{"formula": "non-crystalline Ga-Zn oxide of metal composition Ga:Zn = 5:1", "case": "Ga atom (neighbours O at 1.84, 1.86, 1.89, 1.96 and 2.06 Å; nearest metal Ga at 2.84 Å; 2.56 Å from the defect) at an O vacancy (charge +2; the missing O was bonded to 3 Ga; nearest metals Ga at 2.3 Å, Ga at 2.3 Å, Ga at 2.6 Å, Ga at 2.8 Å and Ga at 3.5 Å)", "xc": "HSE06 on r²SCAN geometries", "remark": "such values missed their lab check; a learned potential made the glass", "C_Q(⁷¹Ga) [MHz]": 22.4, "EFG asymmetry parameter η": 0.81}
{"formula": "the gas-phase dissociative electron attachment e⁻ + CrI2 → CrI + I⁻", "xc": "B2GP-PLYP-D3(BJ)//ωB97X-D3(BJ)", "remark": "not checked against measurements", "thermochemical threshold E_th(0 K) [eV]": -0.54}
{"formula": "reaction NiF(OH)(g) + e⁻ → Ni(OH)⁻(g) + F(g)", "xc": "ωB97M-V//ωB97X-D3(BJ)", "remark": "not checked against measurements; a ground state's spin is unsure", "thermochemical threshold E_th(0 K) [eV]": 4.11}
{"formula": "Al(CH3)2BrCl(ads) → Al(CH3)BrCl(ads) + CH3(ads) on Al3Ti(110) with Al termination", "xc": "harmonic transition-state theory on RPBE//rev-vdW-DF2", "lg(k_fwd/s⁻¹) at 200 °C": -0.3, "lg(k_fwd/s⁻¹) at 300 °C": 1.8, "lg(k_fwd/s⁻¹) at 400 °C": 3.2, "log10 of the reverse rate constant in s⁻¹ at 300 °C, per site at unit coverages": -0.6}
{"formula": "β-silicon carbide", "case": "Mg substitutional on Si, q = -2, defect density 1×10²⁰ cm⁻³, without phonon-carrier scattering", "xc": "r²SCAN + T-matrix and Boltzmann transport", "remark": "this method missed its lab check on dopants that give free carriers; the defect's scattering is probably a little low; may not be converged in the phonon mesh", "300 K lattice thermal conductivity with phonon MFPs boundary-limited to 20 nm [W/(m·K)]": 32.2, "300 K lattice thermal conductivity with phonon MFPs boundary-limited to 100 nm [W/(m·K)]": 79.2, "300 K lattice thermal conductivity with phonon MFPs boundary-limited to 1000 nm [W/(m·K)]": 166}
{"formula": "H_i in a-In-Zn-O (In:Zn = 1:3)", "case": "structure 7, 153 atoms per cell", "xc": "DD-PBE0", "remark": "a learned potential made the glass; not checked against measurements", "(+1/-1) transition level below the conduction band minimum (most stable site for each charge state, hydride only for charge -1) [eV]": -0.89, "depth of the thermodynamic transition level ε(+1/-1) below the CBM, using the most stable site for each charge [eV]": -0.67}
{"formula": "gas-phase reaction SnH3(NEt2) → SnH3(NHEt) + C2H4", "xc": "r²SCAN-D4//PBE0-D3(BJ)", "remark": "not checked against measurements", "ΔH‡ (298 K), one step [kJ mol⁻¹]": 244.0}
{"formula": "tetragonal polymorph of ZrO2 (P42/nmc) with tellurium replacing 3.12% of the host cations", "case": "fully relaxed Zr31TeO64 supercell, one special quasi-random structure", "xc": "r²SCAN+rVV10", "volumetric mass density [g cm⁻³]": 6.110, "effective phonon frequency of the polar modes [cm^-1]": 207}
{"formula": "gas-phase dissociation SnHMe⁻ → SnMe + H⁻", "xc": "ωB97M-V//ωB97X-D3(BJ)", "remark": "not checked against measurements", "ΔE_diss(0 K) [eV]": 2.74}
{"formula": "(101)-oriented SiO2 in the alpha-cristobalite phase with 4.9 surface F atoms per nm²", "case": "etch step (*O)2SiF2 + HCl(g) → (*O)SiClF2 + *OH (HCl breaking the Si-O back bond; once the site has reacted with 1 HF), in-plane cell area of 1.63 nm²", "xc": "r²SCAN+rVV10", "theoretical gap between the highest occupied and lowest unoccupied levels of the thin slab before reaction, including surface states [eV]": 6.99, "theoretical electronic gap of the thin slab model at the TS geometry, counting surface states [eV]": 5.91, "theoretical electronic gap of the thin slab model with surface-bound products, counting surface states [eV]": 6.86}
{"formula": "BuOH adsorbed on hydroxylated monoclinic ZrO2(-111), with 4.5 bridging OH per nm²", "case": "molecular adsorbate, areal density 0.75 nm⁻²", "xc": "r²SCAN+rVV10", "remark": "a bond of the surface opens", "shortest O-Zr bond length between adsorbate and surface [Å]": 2.23, "shortest H···acceptor distance in an O-H···O hydrogen bond from the adsorbate [Å]": 1.45, "maximum change in O–H bond length upon adsorption [Å]": 0.098}
{"formula": "GaN(10-10) surface without adsorbates", "case": "reaction Mg (adatom) + Ga (top layer) → Mg (top layer) + Ga (adatom) (an adatom's exchange into the top layer), surface supercell of 1.32 nm²", "xc": "ωB97M-V//r²SCAN+rVV10", "remark": "not checked against measurements", "activation energy barrier (E_a) [eV]": 0.68, "reverse barrier [eV]": 1.80}
{"formula": "amorphous Zr2Al2O7", "case": "one H2O molecule, at one cell's lowest site, centred 2.08 Å from the nearest atom of the undisturbed glass, closest contact H to O 1.44 Å, at rest", "xc": "r²SCAN+rVV10", "remark": "a learned potential made the glass; for the intact gas, which may also react with the glass", "net AIM charge on the molecule [e]": -0.03, "maximum bond length in the molecule [Å]": 1.039, "greatest distance moved by any atom of the glass [Å]": 0.42, "strain energy stored in the glass [eV]": 0.86}
{"formula": "gaseous RuH2(CO)3", "case": "name: tricarbonyldihydridoruthenium", "xc": "binary-encounter-Bethe (BEB) theory on Hartree-Fock orbitals with an ωB97M-V threshold", "remark": "not checked against measurements; Hartree-Fock's electronic state may differ from DFT's", "Maxwellian EII rate coefficient at kT_e = 2 eV [m³/s]": 3e-16, "Maxwellian EII rate coefficient at kT_e = 3 eV [m³/s]": 2.3e-15, "Maxwellian EII rate coefficient at kT_e = 5 eV [m³/s]": 1.5e-14, "Maxwellian EII rate coefficient at kT_e = 10 eV [m³/s]": 8.2e-14}
{"formula": "brookite TiO2 with 2 Ba for Ti and 2 O vacancies in 8 formula units", "case": "lowest arrangement found, stress-free, space group Pc", "xc": "HSE06 on r²SCAN+rVV10 geometries", "remark": "not checked against measurements; the brookite cell is probably only metastable; the brookite cell is partly reconstructed; the brookite cell's phonons weren't tested", "theoretical band gap E_g [eV]": 4.41}
{"formula": "isolated Mo adatom on Mo(110) with in-surface Mg at a concentration of 1/4 ML", "xc": "transition-state theory on RPBE with r²SCAN+rVV10's prefactor", "remark": "not checked against measurements; the added element's arrangement is assumed", "adatom hop rate per path along the easy diffusion direction at 25 °C [s⁻¹]": 4.4e-17, "adatom hop rate per path along the easy diffusion direction at 100 °C [s⁻¹]": 3.7e-11, "adatom hop rate per path along the easy diffusion direction at 250 °C [s⁻¹]": 0.00021, "adatom hop rate per path along the easy diffusion direction at 400 °C [s⁻¹]": 1.2}